r2SCAN+rVV10 predicts that the reaction Al-N-H* + SiH2I2 → Al-N-SiH2I* + HI (next cycle's ligand exchange; following N-H* + AlMe3 → N-AlMe2* + CH4 and then N-AlMe2* + NH3 → N-AlMe(NH2)* + CH4 and then N-AlMe(NH2)* + NH3 → N-Al(NH2)2* + CH4; the grafted Al is bonded to one N and two NH2 of the surface) on NH2/NH-terminated β-Si3N4(0001) (6.0 and 6.0 nm⁻², respectively) (lateral cell size 1.50 nm²) (remark: the saddle covers only a later part of the step) has a TS bond length of the new Si-N bond of 1.76 angstrom, a TS bond length of the scissile N-H bond of 1.25 angstrom, a TS bond length of the scissile Si-I bond of 4.00 angstrom and a lower bound on the magnitude of the TS imaginary frequency of 728 cm-1.